First-principles data

orthorhombic SBr [Aea2], at 4 GPa by r2SCAN+D3(BJ) (remark: without LO-TO splitting) → maximum zone-center phonon frequency (no LO-TO splitting) 560 cm⁻¹
orthorhombic Si₇C [Amm2] by GFN1-xTB (tight binding) (remark: without LO-TO splitting) → maximum zone-center phonon frequency (no LO-TO splitting) 509 cm⁻¹
tetragonal PdPt₄MgSb [P4/mmm] by HSE06 (remark: without LO-TO splitting) → maximum zone-center phonon frequency (no LO-TO splitting) 264 cm⁻¹
tetragonal SnHf₃O₈ [I-42m] by r2SCAN+D3(BJ)-ATM (remark: without LO-TO splitting) → maximum zone-center phonon frequency (no LO-TO splitting) 731 cm⁻¹
monoclinic AlCdCuS₃ [Cm], -2% biaxial strain in the (001) plane by PBEsol (remark: without LO-TO splitting) → maximum zone-center phonon frequency (no LO-TO splitting) 468 cm⁻¹
tetragonal BeCN₂ [I-4m2] by r2SCAN (remark: without LO-TO splitting) → maximum zone-center phonon frequency (no LO-TO splitting) 2152 cm⁻¹
tetragonal NiPdGe [P4/nmm], +1.5% biaxial strain in the (110) plane by HSE06 (remark: without LO-TO splitting) → maximum zone-center phonon frequency (no LO-TO splitting) 301 cm⁻¹
orthorhombic ZnMgSSe [Pmm2], at 0.5 GPa by PBEsol (remark: without LO-TO splitting) → maximum zone-center phonon frequency (no LO-TO splitting) 348 cm⁻¹
HgCdSe2 [Cm] by PET-OMat-S+D3(BJ) (machine-learned potential) (remark: without LO-TO splitting) → maximum zone-center phonon frequency (no LO-TO splitting) 185 cm⁻¹
tetragonal copper nitroprusside (CuFeC₅N₆O), +1.2% biaxial strain in the (001) plane by PBEsol (remark: without LO-TO splitting) → maximum zone-center phonon frequency (no LO-TO splitting) 2209 cm⁻¹
monoclinic Sn₂Ge₃S₂Te₃ [Cm] by r2SCAN (remark: without LO-TO splitting) → maximum zone-center phonon frequency (no LO-TO splitting) 254 cm⁻¹
hexagonal TaGe₂ (tantalum digermanide) [P6₂22], at 15 GPa by HSE12s (remark: without LO-TO splitting) → maximum zone-center phonon frequency (no LO-TO splitting) 288 cm⁻¹